Simulation summary

With r2SCAN meta-GGA, we obtain for BIrMgRh2 in P4/mmm a unscreened plasma energy of free electrons of 4.63 eV, a lowest plasmon of 16.18 eV, a sunlight absorbed by an opaque piece of 43 %, a daylight through a 10 nm film of 16 %, a width of hyperbolic range of 0.00 eV and a mean interband ε2 from 800 to 2500 nm of 22.
Calculations on MgOSc2Ti in P4/mmm with r2SCAN meta-GGA yield a unscreened plasma energy of free electrons of 1.94 eV, a least unscreened plasma energy over polarisations of 1.87 eV, a lowest plasmon of 7.16 eV, a sunlight absorbed by an opaque piece of 48 %, a daylight through a 10 nm film of 32 % and a width of hyperbolic range of 0.00 eV.